{"compound": "CuNiSe2", "space_group": "P3m1, no. 156", "method": "PBE", "density of states within about 0.2 eV of the Fermi level [states/eV per atom]": 0.990, "mean Fermi velocity [10⁵ m/s]": 3.654}
{"compound": "WVS2Se2", "space_group": "P3m1, no. 156", "system": "-1% biaxial strain in the (0001) plane", "method": "PBE+D3(BJ)", "density of states within about 0.2 eV of the Fermi level [states/eV per atom]": 0.249, "spin polarisation near the Fermi level [%]": -36.06, "largest spin moment on one atom [μB]": 0.720, "energy relative to the unstrained cell [meV/atom]": 2.779, "mean in-plane stress, positive in tension [GPa]": -2.371}
{"compound": "CdIn2GeO6", "space_group": "P-6m2, no. 187", "system": "on the lattice of CuIn2GeO6", "method": "LDA", "density of states within about 0.2 eV of the Fermi level [states/eV per atom]": 0.068}
{"compound": "MgAu6Zn", "space_group": "P4/mmm", "method": "LDA (VWN)", "density of states within about 0.2 eV of the Fermi level [states/eV per atom]": 0.328}
{"compound": "NiAl5", "space_group": "C2/m, no. 12", "system": "+1.5% biaxial strain in the (001) plane", "method": "rSCAN", "density of states within about 0.2 eV of the Fermi level [states/eV per atom]": 0.362}
{"compound": "MoReS3Te", "space_group": "P3m1", "system": "-0.5% biaxial strain in the (0001) plane", "method": "PBE+D3(BJ)", "density of states within about 0.2 eV of the Fermi level [states/eV per atom]": 0.335, "energy relative to the unstrained cell [meV/atom]": 0.684, "mean in-plane stress, positive in tension [GPa]": -1.196}
{"compound": "SnReS4", "space_group": "P3m1, no. 156", "method": "rev-vdW-DF2", "density of states within about 0.2 eV of the Fermi level [states/eV per atom]": 0.432, "spin polarisation near the Fermi level [%]": 71.19, "largest spin moment on one atom [μB]": 0.772}
{"compound": "NaAs2", "space_group": "Fd-3m, no. 227", "method": "r²SCAN", "remark": "doubtful", "density of states within about 0.2 eV of the Fermi level [states/eV per atom]": 0.250}
{"compound": "MnFeGe", "space_group": "P63/mmc, no. 194", "system": "-0.5% biaxial strain in the (0001) plane", "method": "PBEsol", "density of states within about 0.2 eV of the Fermi level [states/eV per atom]": 0.810, "spin polarisation near the Fermi level [%]": -3.63, "largest spin moment on one atom [μB]": 2.196, "energy relative to the unstrained cell [meV/atom]": 0.953, "mean in-plane stress, positive in tension [GPa]": -2.683}
{"compound": "Ti4ZnSnN2", "space_group": "P-6m2, no. 187", "system": "+1% biaxial strain in the (0001) plane, other dimensions held", "method": "optB86b-vdW", "density of states within about 0.2 eV of the Fermi level [states/eV per atom]": 0.614, "energy relative to the unstrained cell [meV/atom]": 2.607, "mean in-plane stress, positive in tension [GPa]": 3.207}
{"compound": "TaFeGe", "space_group": "P-62m, no. 189", "system": "on the lattice of CrFeGe", "method": "r²SCAN", "density of states within about 0.2 eV of the Fermi level [states/eV per atom]": 0.325, "spin polarisation near the Fermi level [%]": 28.16, "largest spin moment on one atom [μB]": 1.458}
{"compound": "Hf3AlC", "space_group": "Pm-3m", "system": "on the lattice of Ti3AlC", "method": "PBEsol", "density of states within about 0.2 eV of the Fermi level [states/eV per atom]": 0.331}
{"compound": "AgGa", "space_group": "Cmmm", "method": "PBEsol", "density of states within about 0.2 eV of the Fermi level [states/eV per atom]": 0.269, "mean Fermi velocity [10⁵ m/s]": 11.43}
{"compound": "PtNi3SiGe3", "space_group": "Pm, no. 6", "system": "on the lattice of CoNi3SiGe3", "method": "vdW-DF-cx", "density of states within about 0.2 eV of the Fermi level [states/eV per atom]": 0.313}
{"compound": "Hf3W3Ga2", "space_group": "R32, no. 155", "system": "+1% biaxial strain in the (0001) plane", "method": "RPBE", "density of states within about 0.2 eV of the Fermi level [states/eV per atom]": 1.005}
{"compound": "Ta2PdS6", "space_group": "C2/m, no. 12", "system": "-1.5% uniaxial strain along [010]", "method": "PBE", "density of states within about 0.2 eV of the Fermi level [states/eV per atom]": 0.142}
{"compound": "Ag2Cu3Al3", "space_group": "C2/m", "system": "at 2 GPa", "method": "r²SCAN", "density of states within about 0.2 eV of the Fermi level [states/eV per atom]": 0.214}
{"compound": "TaTiWMo", "space_group": "Pmmn", "method": "PBE", "density of states within about 0.2 eV of the Fermi level [states/eV per atom]": 1.018}
{"compound": "LaZrBr2", "space_group": "R3m, no. 160", "system": "-0.5% biaxial strain in the (0001) plane", "method": "PBE+D3(BJ)", "remark": "doubtful: the average over energy may be far from the value at the Fermi level itself, and can even change the other way", "density of states within about 0.2 eV of the Fermi level [states/eV per atom]": 1.112}
{"compound": "ReIrCu2N6", "space_group": "R-3", "system": "at 16 GPa", "method": "optB88-vdW", "density of states within about 0.2 eV of the Fermi level [states/eV per atom]": 0.560}
{"compound": "Ru2GeSi", "space_group": "Pmc21", "system": "on the lattice of Ni2GeSi", "method": "PBEsol", "density of states within about 0.2 eV of the Fermi level [states/eV per atom]": 0.714}
{"compound": "SnGe6Si", "space_group": "R3m, no. 160", "system": "+1% biaxial strain in the (11-20) plane", "method": "PBEsol", "density of states within about 0.2 eV of the Fermi level [states/eV per atom]": 0.036, "energy relative to the unstrained cell [meV/atom]": 1.953, "mean in-plane stress, positive in tension [GPa]": 1.388}
{"compound": "HfWN2", "space_group": "P-3m1", "method": "PBE", "density of states within about 0.2 eV of the Fermi level [states/eV per atom]": 0.219, "mean Fermi velocity [10⁵ m/s]": 4.075}
{"compound": "romarchite (SnO)", "system": "-1.2% biaxial strain in the (001) plane", "method": "PBE+D3(BJ)", "density of states within about 0.2 eV of the Fermi level [states/eV per atom]": 0.054, "energy relative to the unstrained cell [meV/atom]": 2.905, "mean in-plane stress, positive in tension [GPa]": -2.017}
{"compound": "ScPdZnAl", "space_group": "F-43m", "method": "PBE", "density of states within about 0.2 eV of the Fermi level [states/eV per atom]": 0.430, "mean Fermi velocity [10⁵ m/s]": 5.352}
{"compound": "V2MoRu", "space_group": "Fm-3m", "system": "at 4.5 GPa", "method": "SCAN", "density of states within about 0.2 eV of the Fermi level [states/eV per atom]": 0.392}
{"compound": "SiC", "space_group": "P-6m2, no. 187", "method": "PBEsol", "density of states within about 0.2 eV of the Fermi level [states/eV per atom]": 0.290, "mean Fermi velocity [10⁵ m/s]": 10.73, "energy relative to the R3m structure [meV/atom]": 1237}
{"compound": "epsilon-Ag3Sn", "system": "-0.75% biaxial strain in the (001) plane", "method": "PBE+D3", "density of states within about 0.2 eV of the Fermi level [states/eV per atom]": 0.297}
{"compound": "Hf2ZrSe4Te2", "space_group": "P3m1, no. 156", "system": "+1% biaxial strain in the (0001) plane", "method": "r2SCAN+D3(BJ)", "density of states within about 0.2 eV of the Fermi level [states/eV per atom]": 0.177, "energy relative to the unstrained cell [meV/atom]": 1.667, "mean in-plane stress, positive in tension [GPa]": 1.047}
{"compound": "Ni3PdGe4", "space_group": "Pm, no. 6", "system": "+3% shear strain between [001] and [010]", "method": "PBE", "density of states within about 0.2 eV of the Fermi level [states/eV per atom]": 0.357, "energy relative to the unstrained cell [meV/atom]": 2.506, "shear stress [GPa]": 1.784}
{"compound": "Ta3W2N5", "space_group": "Amm2, no. 38", "method": "optB88-vdW", "density of states within about 0.2 eV of the Fermi level [states/eV per atom]": 0.364}
{"compound": "AlCN2", "space_group": "P63/mmc, no. 194", "system": "on the lattice of InCN2", "method": "optB88-vdW", "remark": "doubtful", "density of states within about 0.2 eV of the Fermi level [states/eV per atom]": 0.246}